First-principles data

formula; symmetry; system; theory; remark; result
tetragonal Cu3AsSe4; I-42m; -; PBE+D3; -; density of states within about 0.2 eV of the Fermi level 0.304 states/eV per atom
cubic W2Ni; Fm-3m; -; DFT (PBEsol); -; "density of states within about 0.2 eV of the Fermi level 1.218 states/eV per atom; mean Fermi velocity 3.639 10⁵ m/s"
hexagonal Mo4TaCN4; P-6m2; in the TaNb4CN4 lattice; DFT (PBEsol); -; density of states within about 0.2 eV of the Fermi level 0.469 states/eV per atom
TaWCo6; P4/mmm; on the lattice of TaWRu6; TPSS; -; "density of states within about 0.2 eV of the Fermi level 0.662 states/eV per atom; spin polarisation near the Fermi level -73.09 %; largest spin moment on one atom 0.707 μB"
monoclinic FeAgLiTe2; C2/m; -; DFT-LDA; not the ground state; "density of states within about 0.2 eV of the Fermi level 1.050 states/eV per atom; spin polarisation near the Fermi level -71.60 %; largest spin moment on one atom 2.726 μB"
C54 TiSi2; Fddd; +1.5% uniaxial strain along [100], other dimensions held; optB88-vdW; -; "density of states within about 0.2 eV of the Fermi level 0.372 states/eV per atom; energy relative to the unstrained cell 2.522 meV/atom; uniaxial stress, positive in tension 3.796 GPa"
orthorhombic Pd3TaTi2Si3; Amm2; +3% shear, axes [010] and [100]; r2SCAN meta-GGA; -; "density of states within about 0.2 eV of the Fermi level 0.443 states/eV per atom; energy relative to the unstrained cell 5.181 meV/atom; shear stress 3.720 GPa"
tetragonal Cu3MnNi4; I4/mmm; under biaxial strain of +1.5% in the (001) plane; DFT (PBE); -; "density of states within about 0.2 eV of the Fermi level 0.925 states/eV per atom; spin polarisation near the Fermi level -28.65 %; largest spin moment on one atom 3.347 μB; energy relative to the unstrained cell 1.948 meV/atom; mean in-plane stress, positive in tension 1.715 GPa"
tetragonal Ru5W4Ti; P4/mmm; under biaxial strain of +0.8% in the (001) plane; DFT (PBEsol); -; "density of states within about 0.2 eV of the Fermi level 0.842 states/eV per atom; energy relative to the unstrained cell 2.214 meV/atom; mean in-plane stress, positive in tension 3.329 GPa"
NbSnTe4; P3m1; -; LDA+SOC; -; density of states within about 0.2 eV of the Fermi level 0.922 states/eV per atom
trigonal Ti2ScYO6; P-3m1; in the YScAl2O6 lattice; DFT (PBE); -; "density of states within about 0.2 eV of the Fermi level 0.451 states/eV per atom; spin polarisation near the Fermi level 44.49 %; largest spin moment on one atom 0.231 μB"
trigonal V2SSe2; P-3m1; at a pressure of 2 GPa; DFT-LDA; doubtful; "density of states within about 0.2 eV of the Fermi level 1.244 states/eV per atom; spin polarisation near the Fermi level 1.59 %"
ScTaGa2As2; F222; -; DFT (PBEsol); -; density of states within about 0.2 eV of the Fermi level 0.399 states/eV per atom
rock-salt titanium nitride; Fm-3m; -; DFT-LDA; -; "density of states within about 0.2 eV of the Fermi level 0.396 states/eV per atom; mean Fermi velocity 7.387 10⁵ m/s"
tetragonal SrEuO2; P4/mmm; -; r2SCAN meta-GGA; -; "density of states within about 0.2 eV of the Fermi level 0.294 states/eV per atom; mean Fermi velocity 1.184 10⁵ m/s; spin polarisation near the Fermi level 90.22 %; largest spin moment on one atom 6.684 μB"
rhombohedral Hf5CN4; R-3m; -; DFT (PBE); -; density of states within about 0.2 eV of the Fermi level 0.285 states/eV per atom
MnFeNi; I4mm; -1.5% biaxial strain in the (001) plane; DFT (PBEsol); doubtful; "density of states within about 0.2 eV of the Fermi level 1.188 states/eV per atom; mean Fermi velocity 2.687 10⁵ m/s; spin polarisation near the Fermi level -17.32 %; largest spin moment on one atom 1.651 μB; energy relative to the unstrained cell 5.828 meV/atom; mean in-plane stress, positive in tension -5.901 GPa"
FeIrPtNi; P2/m; on the lattice of FeCoPtNi; DFT-LDA; -; "density of states within about 0.2 eV of the Fermi level 1.281 states/eV per atom; mean Fermi velocity 3.170 10⁵ m/s; spin polarisation near the Fermi level -6.14 %; largest spin moment on one atom 2.041 μB"
tetragonal ordered PtIn1.5Ga0.5; P-4m2; -; DFT (PBEsol); -; density of states within about 0.2 eV of the Fermi level 0.390 states/eV per atom
trigonal TaScO2Te2; P3m1; -; DFT-LDA; -; density of states within about 0.2 eV of the Fermi level 0.674 states/eV per atom
BaTaO3; Pm-3m; +3% biaxial strain in the (111) plane, other dimensions held; PW91; -; density of states within about 0.2 eV of the Fermi level 0.268 states/eV per atom
orthorhombic Al4CuNi2Co; Pmmm; -; DFT-LDA; -; density of states within about 0.2 eV of the Fermi level 0.461 states/eV per atom
orthorhombic NbTi3Si2Ge2; Pmmm; at a pressure of 16 GPa; DFT (PBE); -; density of states within about 0.2 eV of the Fermi level 0.577 states/eV per atom
rhombohedral ordered GaP0.5Sb0.5; R3m; under biaxial strain of +0.5% in the (0001) plane; DFT (PBE); -; "density of states within about 0.2 eV of the Fermi level 0.050 states/eV per atom; energy relative to the unstrained cell 0.399 meV/atom; mean in-plane stress, positive in tension 0.622 GPa"